r2SCAN+U predicts that Bi2FeO6 (#136) has an average volume of bismuth atoms by Bader partitioning of 13.9 Å³, an average volume of iron atoms by Bader partitioning of 8.0 Å³ and an average volume of oxygen atoms by Bader partitioning of 13.7 Å³.
r2SCAN predicts that Al2MoO9Sr3 (#164) has an average volume of strontium atoms by Bader partitioning of 14.9 Å³, an average volume of aluminum atoms by Bader partitioning of 3.2 Å³, an average volume of molybdenum atoms by Bader partitioning of 8.2 Å³ and an average volume of oxygen atoms by Bader partitioning of 12.3 Å³.
r2SCAN predicts that W3MoFe8 (P3m1) has an average volume of tungsten atoms by Bader partitioning of 16.5 Å³, an average volume of molybdenum atoms by Bader partitioning of 15.2 Å³ and an average volume of iron atoms by Bader partitioning of 11.3 Å³.
r2SCAN gives AsAu5Pd6 (#71) an average volume of palladium atoms by Bader partitioning of 15.1 Å³, an average volume of gold atoms by Bader partitioning of 17.9 Å³ and an average volume of arsenic atoms by Bader partitioning of 13.6 Å³.
r2SCAN predicts that CuIr3Si4Y2 (#115) has an average volume of yttrium atoms by Bader partitioning of 14.5 Å³, an average volume of iridium atoms by Bader partitioning of 25.2 Å³, an average volume of copper atoms by Bader partitioning of 13.6 Å³ and an average volume of silicon atoms by Bader partitioning of 11.7 Å³.
r2SCAN+rVV10 predicts that praseodymium phosphide (#225) has an average volume of praseodymium atoms by Bader partitioning of 20.7 Å³ and an average volume of phosphorus atoms by Bader partitioning of 31.8 Å³.
r2SCAN gives LaO6PdSb (#149) an average volume of lanthanum atoms by Bader partitioning of 19.3 Å³, an average volume of palladium atoms by Bader partitioning of 10.9 Å³, an average volume of antimony atoms by Bader partitioning of 9.0 Å³ and an average volume of oxygen atoms by Bader partitioning of 14.2 Å³.
r2SCAN predicts that arsenopyrite-type rhodium diantimonide has an average volume of rhodium atoms by Bader partitioning of 18.9 Å³ and an average volume of antimony atoms by Bader partitioning of 23.8 Å³.
r2SCAN+rVV10 gives Bi2S4Sr (#63) an average volume of strontium atoms by Bader partitioning of 19.2 Å³, an average volume of bismuth atoms by Bader partitioning of 21.6 Å³ and an average volume of sulfur atoms by Bader partitioning of 29.9 Å³.
r2SCAN+rVV10 predicts that C9H11Cl2NO2 (#12) has an average volume of carbon atoms by Bader partitioning of 6.8 Å³, an average volume of hydrogen atoms by Bader partitioning of 6.0 Å³, an average volume of oxygen atoms by Bader partitioning of 15.8 Å³, an average volume of nitrogen atoms by Bader partitioning of 14.2 Å³ and an average volume of chlorine atoms by Bader partitioning of 29.2 Å³.
r2SCAN gives Sc3Ge5 (Fdd2) an average volume of scandium atoms by Bader partitioning of 11.8 Å³ and an average volume of germanium atoms by Bader partitioning of 22.8 Å³.
r2SCAN predicts that AuLaZn3 (#63) has an average volume of lanthanum atoms by Bader partitioning of 22.8 Å³, an average volume of gold atoms by Bader partitioning of 26.2 Å³ and an average volume of zinc atoms by Bader partitioning of 16.9 Å³.
r2SCAN predicts that Mg2P4SiSn (#82) has an average volume of magnesium atoms by Bader partitioning of 6.9 Å³, an average volume of tin atoms by Bader partitioning of 22.2 Å³, an average volume of silicon atoms by Bader partitioning of 8.9 Å³ and an average volume of phosphorus atoms by Bader partitioning of 34.6 Å³.
r2SCAN gives RhVZn (#129) an average volume of vanadium atoms by Bader partitioning of 10.7 Å³, an average volume of rhodium atoms by Bader partitioning of 17.3 Å³ and an average volume of zinc atoms by Bader partitioning of 12.2 Å³.
r2SCAN+rVV10 predicts that CeRa2S4 (#55) has an average volume of radium atoms by Bader partitioning of 31.4 Å³, an average volume of cerium atoms by Bader partitioning of 19.2 Å³ and an average volume of sulfur atoms by Bader partitioning of 33.7 Å³.
r2SCAN predicts that BaPdZn2 (#160) has an average volume of barium atoms by Bader partitioning of 31.0 Å³, an average volume of palladium atoms by Bader partitioning of 25.8 Å³ and an average volume of zinc atoms by Bader partitioning of 20.2 Å³.
r2SCAN gives Ir4Nb5Pt (#123) an average volume of niobium atoms by Bader partitioning of 12.8 Å³, an average volume of iridium atoms by Bader partitioning of 18.9 Å³ and an average volume of platinum atoms by Bader partitioning of 19.6 Å³.
r2SCAN+rVV10 gives CdCl8Cs3Tl3 (#166) an average volume of cesium atoms by Bader partitioning of 38.0 Å³, an average volume of thallium atoms by Bader partitioning of 33.1 Å³, an average volume of cadmium atoms by Bader partitioning of 16.3 Å³ and an average volume of chlorine atoms by Bader partitioning of 33.6 Å³.
r2SCAN gives N6Sc3TiZr2 (#12) an average volume of scandium atoms by Bader partitioning of 8.8 Å³, an average volume of zirconium atoms by Bader partitioning of 10.9 Å³, an average volume of titanium atoms by Bader partitioning of 8.5 Å³ and an average volume of nitrogen atoms by Bader partitioning of 13.2 Å³.
r2SCAN predicts that tetragonal cerium dicarbide (#139) has an average volume of cerium atoms by Bader partitioning of 18.7 Å³ and an average volume of carbon atoms by Bader partitioning of 13.9 Å³.
r2SCAN gives AgF6Rh (#2) an average volume of silver atoms by Bader partitioning of 15.8 Å³, an average volume of rhodium atoms by Bader partitioning of 10.2 Å³ and an average volume of fluorine atoms by Bader partitioning of 13.7 Å³.
r2SCAN gives AsAu3Sn4 (#65) an average volume of gold atoms by Bader partitioning of 25.8 Å³, an average volume of tin atoms by Bader partitioning of 20.8 Å³ and an average volume of arsenic atoms by Bader partitioning of 24.6 Å³.
r2SCAN gives Pt2AuGe4 (C2/m) an average volume of platinum atoms by Bader partitioning of 21.0 Å³, an average volume of gold atoms by Bader partitioning of 22.9 Å³ and an average volume of germanium atoms by Bader partitioning of 16.1 Å³.
r2SCAN gives magnesium sesquicarbide (#12) an average volume of magnesium atoms by Bader partitioning of 5.3 Å³ and an average volume of carbon atoms by Bader partitioning of 14.5 Å³.
r2SCAN+rVV10 gives C10H26Cl2MgN6O8 (#2) an average volume of nitrogen atoms by Bader partitioning of 13.8 Å³, an average volume of hydrogen atoms by Bader partitioning of 3.8 Å³, an average volume of magnesium atoms by Bader partitioning of 4.5 Å³, an average volume of carbon atoms by Bader partitioning of 7.8 Å³, an average volume of oxygen atoms by Bader partitioning of 17.9 Å³ and an average volume of chlorine atoms by Bader partitioning of 34.3 Å³.
r2SCAN predicts that CaLa2Ni6 (#191) has an average volume of calcium atoms by Bader partitioning of 13.7 Å³, an average volume of lanthanum atoms by Bader partitioning of 21.6 Å³ and an average volume of nickel atoms by Bader partitioning of 18.5 Å³.
r2SCAN+rVV10 predicts that Ti(SO4)2 (C2/m) has an average volume of titanium atoms by Bader partitioning of 7.2 Å³, an average volume of sulfur atoms by Bader partitioning of 3.6 Å³ and an average volume of oxygen atoms by Bader partitioning of 15.3 Å³.
r2SCAN predicts that Sr2CuSi2O7 (P-421m) has an average volume of strontium atoms by Bader partitioning of 17.5 Å³, an average volume of copper atoms by Bader partitioning of 11.5 Å³, an average volume of silicon atoms by Bader partitioning of 2.9 Å³ and an average volume of oxygen atoms by Bader partitioning of 16.3 Å³.
r2SCAN predicts that YMg3Ru (P21/m) has an average volume of yttrium atoms by Bader partitioning of 17.8 Å³, an average volume of magnesium atoms by Bader partitioning of 15.3 Å³ and an average volume of ruthenium atoms by Bader partitioning of 46.2 Å³.
r2SCAN gives Cu2SbTe (P-6m2) an average volume of copper atoms by Bader partitioning of 13.4 Å³, an average volume of antimony atoms by Bader partitioning of 25.3 Å³ and an average volume of tellurium atoms by Bader partitioning of 27.7 Å³.
r2SCAN+rVV10 gives AcBi2Na3Te6 (#12) an average volume of sodium atoms by Bader partitioning of 10.4 Å³, an average volume of bismuth atoms by Bader partitioning of 26.5 Å³, an average volume of actinium atoms by Bader partitioning of 27.3 Å³ and an average volume of tellurium atoms by Bader partitioning of 48.7 Å³.
r2SCAN predicts that Cr2CoNi (Pmmm) has an average volume of chromium atoms by Bader partitioning of 10.4 Å³, an average volume of cobalt atoms by Bader partitioning of 12.4 Å³ and an average volume of nickel atoms by Bader partitioning of 12.6 Å³.